compound, symmetry, case, theory, remark, result, measured
hydroxylated β-Ga₂O₃(010) with a terminal-OH coverage of 5.8 per nm² and a bridging-OH coverage of 5.8 per nm², -, "reaction O-H* + Hf(NMe2)4 → O-Hf(NMe2)3* + HNMe2 (first ligand exchange), surface supercell of 1.37 nm²", RPBE//r2SCAN+rVV10, not checked against measurements, "E(separated products, best site found) − E(separated reactants) 0.13 eV", -
α-cristobalite SiO₂(101) slab with 4.9 single Si–OH groups per square nanometer of surface, -, "reaction O-SiHMe2* + H → O-SiHMe(CH2)* + H2 (hydrogen abstraction by a radical; following O-H* + SiH2Me2 → O-SiHMe2* + H2; the grafted Si is bonded to one O of the surface), simulation cell of area 1.63 nm²", rev-vdW-DF2//r2SCAN+rVV10, not checked against measurements, "E_rxn (non-interacting reactants to non-interacting products) -0.15 eV; net energy change for adsorption plus surface reaction, starting from separated reactants and excluding product desorption -0.18 eV; volatile by-product desorption energy 0.03 eV", -
diamond cubic Si, Fd-3m, "substitutional silver (Ag(Si)), total magnetization (μB): 1 for q = 0, 2 for q = -1", DD-r2SCAN, the spin is unsure, (0/-) charge transition level above the VBM 0.66 eV; (0/-) charge transition level below the CBM 0.49 eV, "Si (Fd-3m): defect level above the valence band = 0.34 eV (for Ag, 300 K, acceptor), defect level below the conduction band = 0.54 eV (for Ag, acceptor, substitutional Ag, DLTS)"
"Ga-doped ZnO (P63mc, 2.78% of Zn sites substituted, 1.2×10²¹ cm⁻³)", -, "regularly spaced neutral dopants, constrained to the pristine r2SCAN cell, no SO coupling", HSE06 on r2SCAN geometries, this method missed its lab check, calculated doping-induced band gap change between the host-like band edges -0.174 eV, -
Si(001)-2x1:Cl, -, "reaction GeH4(g) + Cl* → H* + GeH3Cl(g) (exchange with a surface group; the two bonds swap partners) at a surface Ge atom next to Ge, surface supercell of 2.36 nm²", HSE06-D3(BJ)//r2SCAN+rVV10, not checked against measurements, "E_a (relative to the adsorbed state) 1.39 eV; apparent activation energy (TS relative to the separated reactants) 1.20 eV; backward barrier from the adsorbed products 1.22 eV; E_a,overall incl. desorption (largest energy increase from any state to a later one) 1.39 eV", -
Zr₃AlN (zirconium aluminum nitride), Cmcm, "structure optimized with r2SCAN, axes chosen so that b > c > a", HSE06 + Boltzmann transport with a constant mean free path, the same calculation in r2SCAN missed its lab check; so anisotropic that a polycrystal's value can lie far from the mean, n_H(295 K) from the magnitude of the mean Hall coefficient 1.20 ×10²² cm⁻³; Hall mobility per nanometre of carrier mean free path (T = 295 K) 3.21 cm²/Vs, -
gas-phase dissociative ionization e⁻ + SiBr(OMe) → SiBr + OCH3⁺ (rearranged) + 2 e⁻, -, -, r2SCAN-D4//ωB97X-D3(BJ), not checked against measurements, thermodynamic energy threshold E_thr at 0 K 11.94 eV, -
dissociation of adsorbed C₂H₆ into adsorbed C₂H₅ and H on Ni(111), -, -, RPBE//rev-vdW-DF2, -, energy of the activated complex relative to the reactant in the gas phase 1.24 eV, -
amorphous Ga-Zn-O with Ga:Zn = 2:1, -, "Zn atom (neighbours O at 1.96, 1.99, 1.99 and 2.06 Å; nearest metal Ga at 2.82 Å; 4.5 Å from the defect) at an O vacancy (charge +1; the missing O was bonded to 1 Ga and 2 Zn; nearest metals Zn at 1.5 Å, Ga at 2.0 Å, Zn at 2.8 Å, Ga at 3.0 Å and Zn at 3.1 Å)", HSE06 on r2SCAN geometries, not checked against measurements; a learned potential made the glass; the isotropic part lacks core polarization; this form is never the stable one in HSE06, ⁶⁷Zn Fermi contact coupling constant 10.4 MHz; principal ⁶⁷Zn hyperfine coupling constant of smallest magnitude 9.8 MHz; intermediate-magnitude principal component of the zinc-67 hyperfine interaction 9.9 MHz; ⁶⁷Zn HFC tensor principal value of greatest magnitude 11.4 MHz, -
diffusion of the Si self-interstitial along the (114)[1-10] symmetric tilt grain boundary in C11b MoSi2, -, -, PBEsol, not checked against measurements, segregation energy relative to the same defect in bulk MoSi₂ (negative = favourable) -3.79 eV, -
reaction Al(GeH₃)Cl₂(g) + e⁻ → Al(GeH₃)Cl⁺(g) + Cl⁻(g) + e⁻, -, -, ωB97M-V//ωB97X-D3(BJ), not checked against measurements, thermodynamic energy threshold E_thr at 0 K 8.13 eV, -
a Si dangling bond (backed by two O and one Si) near the interface of SiO2 on Si0.75Ge0.25(110) strained to Si, -, "1.4 Å into the amorphous SiO2 from interface 1, total charge 0, reaction: Si• + HCl → Si-Cl + H", HSE06, one path at one site in one model; not checked against measurements, "E_IS − E(DB⁰) − E(HCl, gas) 0.69 eV; TS energy referenced to the separated reactants, neutral dangling bond and gas-phase HCl 1.33 eV; final-state energy, E_FS, with the bare neutral dangling bond and HCl in the gas phase as the energy zero 0.65 eV; ΔE_rxn (separated reactants → separated products) 0.51 eV", -
amorphous InGaZnO4, -, "O atom (bonded to 1 In, 1 Ga and 2 Zn at 1.85 to 2.36 Å), defect-free, quenched sample 4", HSE06 on r2SCAN geometries, such values missed their lab check; a learned potential made the glass, oxygen-17 quadrupolar coupling C_Q -3.32 MHz, -
GaP (gallium phosphide), F-43m, "B on Ga's site at the antiphase boundary on (110), boundary with a lateral offset from the ideal structure, 0 charge state, energy at its bulk site set to zero", PBEsol on rescaled r2SCAN geometries (VASP), not checked against measurements; the reference site may not be converged, "site energy ΔE with a coordination shell of 3 P and 1 Ga, 0.9 Å from the central plane of the planar defect -0.131 eV; relative energy of the site adjacent to 4 phosphorus atoms at a distance of 2.9 Å from the middle of the fault 0.166 eV", -
interstitial C near the interfaces of SiO₂ on 4H-SiC(0001) and (000-1), -, "Δz = 0.5 Å into 4H-SiC from interface 1 (SiO₂ on the (0001) Si face), bonded to 2 C + 1 Si when q = +2 and to 1 C + 3 Si when q = -2", r2SCAN, one site in one model; the same calculation in HSE06 missed its lab check, E(+2/+1) − E_V in terms of the 4H-SiC valence band edge 0.26 eV; E(+1/0) − E_V in terms of the 4H-SiC valence band edge 0.89 eV, -
3C-SiC, -, rhenium substituting for silicon (Re(Si)), r2SCAN, -, rhenium Bader net charge at a total defect charge of +3 1.69 e; rhenium Bader net charge at a total defect charge of +2 1.57 e; rhenium Bader net charge at a total defect charge of +1 1.43 e; rhenium Bader net charge at a total defect charge of 0 1.23 e, -
interstitial hydrogen in amorphous indium gallium zinc oxide (In:Ga:Zn = 1:4:1), -, "averaged over 6 sites with the hydroxyl O coordinated by 1 Ga and 1 Zn, E_F at the CBM, referenced to ½H₂", HSE06, a learned potential made the glass; not checked against measurements, formation energy in charge state +1 -0.43 eV, -
gas-phase silylation reaction Al(CH₃)₃ + SiH₂Cl₂ → Al(SiHCl₂)(CH₃)₂ + CH₄, -, -, PBE0-D3(BJ)//ωB97X-D3(BJ), not checked against measurements, enthalpy of reaction at 298 K -17.9 kJ/mol, -
"polar orthorhombic (Pca21) HfO2 with Al on 6.25% of the cation sites, compensating vacancies on 1.56% of the O sites and uncompensated vacancies on 1.56% of the O sites", -, "stress-free, one quasi-random Hf30Al2O62 cell, uniform polarization reversal through the tetragonal structure", r2SCAN+rVV10, not checked against measurements; the tetragonal structure is distorted, "ΔE_sw (switching barrier) 81.3 meV per formula unit; energy of the polarization-reversed state with respect to the starting state, for a fixed dopant arrangement 57.4 meV per formula unit; half the switched polarization along c 51.5 μC cm⁻²", -
amorphous Al2O3 with 7.2 OH per nm², -, "reaction W(CO)6 → W(CO)5* + CO, 1.11 nm² cell", r2SCAN+rVV10, this method missed its lab check on barriers; one patch of a glass that a learned potential made; other bonds change too; the slab has a lower form, apparent barrier (transition state vs. separated reactants) 0.53 eV, -
a-In–Ga–Zn–O with cation ratio In:Ga:Zn = 1:1:2, -, "O atom (bonded to 2 In and 2 Zn; to 2 In and 1 Zn without the defect; 3.01 Å from the defect) at interstitial H (charge -1; as a hydroxyl; nearest metals Ga at 2.5 Å, In at 2.7 Å, Ga at 2.8 Å, In at 3.0 Å and Zn at 3.1 Å)", LAK on r2SCAN geometries, "such values missed their lab check; a learned potential made the glass; the structure isn't a minimum in HSE06; metals trap two of the electrons, and in HSE06 such forms are almost never as stable as charge +1; includes a lasting rearrangement of the glass", oxygen-17 quadrupolar coupling C_Q 2.43 MHz, -
reaction Ru(CH3NC(CH3)NCH2)(Me-amd)(CO)2* → Ru(Me-amd)(CO)2* + CH3NC(CH3)NCH2* on Al-terminated RuAl(100), -, "Me-amd: N,N'-dimethylacetamidinate", harmonic transition-state theory on r2SCAN+rVV10//rev-vdW-DF2, the same calculation in rev-vdW-DF2 missed its lab check on barriers, "base-10 logarithm of the forward reaction rate constant in s⁻¹ at 200 °C 11.1; base-10 logarithm of the forward reaction rate constant in s⁻¹ at 300 °C 11.4; base-10 logarithm of the forward reaction rate constant in s⁻¹ at 400 °C 11.7; log10 of the reverse rate constant in s⁻¹ at 300 °C, per site at unit coverages -0.7", -
polar orthorhombic (Pca21) Hf0.5Zr0.5O2 with Y on 6.25% of the cation sites and F on 3.12% of the anion sites, -, "stress-free, one quasi-random Hf15Zr15Y2O62F2 cell", r2SCAN+rVV10, -, "cell volume per cation 33.89 Å³; average anion off-centring along the polar direction, relative to the fluorite sites 0.285 Å", -
pristine NiAl (110) facet, -, "O atom (bonded to Mo, and to Al of the surface; one of 2 alike) of intact adsorbed MoO2Cl2, surface concentration Γ = 1.08 nm⁻²", r2SCAN ΔSCF on r2SCAN+rVV10 geometries, "its lab check passed, but had no case like this", O 1s core-electron binding energy (CEBE) from E_F on a scale anchored to one measured line 529.94 eV, -